HfO₂ in Pca2₁, Y–Mg defect pair (YHf–MgHf) by HSE06 hybrid DFT (remark: shallow levels aren't counted) → highest stable q 0 e, lowest stable net charge -3 e
Ba₄Ti₃O₁₀ in Fmm2, native O interstitial (Oᵢ) by HSE06 hybrid DFT (remark: further charges may be stable) → (0/2+) thermodynamic transition level above the valence band edge 0.36 eV, (0/2+) thermodynamic transition level below the conduction band edge 3.49 eV, (2-/0) thermodynamic transition level above the valence band edge 2.34 eV, (2-/0) thermodynamic transition level below the conduction band edge 1.50 eV
akimotoite (MgSiO3) in R-3, N on O's site by r²SCAN with HSE06 band edges → emission bandwidth at room temperature for electron capture by a center of charge 0 0.84 eV
Zr₁₀Al₆O in P3̄1m, (0001)-oriented surface, terminated by half a layer of Zr₂O over Zr₃Al₃ by r2SCAN meta-GGA → work function φ 3.5 eV
KPb₂Br₅ in I4/mcm, (112)-oriented surface, terminated by half a layer of Br over half a layer of K₂Pb₂, Br, half a layer of Br and Pb, from the bulk band edges by HSE06 hybrid DFT → valence band maximum below the vacuum level 6.6 eV
bixbyite In₂O₃ in Ia3̄, diffusion of the Fe_In-V_In complex, charge state -3, unpaired electrons: 5 by r2SCAN meta-GGA → E_mig for 3D diffusion 1.87 eV, max. ETS over solute jumps 1.78 eV
Ta₃N₅ in Cmcm, substitutional O on the N site (ON), at (0, 0.05, 0.12), Wyckoff 8f by r²SCAN with HSE06 band edges → (0/+) thermodynamic transition level above the valence band edge 2.23 eV, (0/+) thermodynamic transition level below the conduction band edge 0.00 eV
CuHg2BS4 in I-4, Si on B's site by HSE06 hybrid DFT (remark: further charges may be stable) → (0/+) thermodynamic transition level above the valence band edge 1.25 eV, (0/+) thermodynamic transition level below the conduction band edge 0.00 eV